crystal	symmetry	theory	E_form [eV per atom]
Al1 F4 K1	I-4m2	r2SCAN+rVV10	-3.54
Al2 As1 P1	P3m1	DFT (PBEsol)	-0.49